{"formula": "monoclinic hafnium dioxide", "sg": "P2_1/c, No. 14", "case": "Mg_Hf-Sc_Hf associate, charge -1", "xc": "r²SCAN", "remark": "such values missed their lab check", "initial-state chemical shift of the oxygen 1s binding energy for one atom 1.2 Å from the centre of the defect, referenced to the perfect lattice [eV]": -0.70, "initial-state chemical shift of the oxygen 1s binding energy for one atom 1.9 Å from the centre of the defect, referenced to the perfect lattice [eV]": 1.79, "initial-state chemical shift of the oxygen 1s binding energy for one atom 2.4 Å from the centre of the defect, referenced to the perfect lattice [eV]": -0.41, "initial-state chemical shift of the oxygen 1s binding energy for one atom 2.7 Å from the centre of the defect, referenced to the perfect lattice [eV]": -0.64, "initial-state chemical shift of the oxygen 1s binding energy for one atom 2.9 Å from the centre of the defect, referenced to the perfect lattice [eV]": -0.35, "initial-state O 1s ΔBE referenced to the defect-free host (1 atom, distance to defect center 3.0 Å, algebraic minimum over 2 nonequivalent sites at that distance) [eV]": -0.58}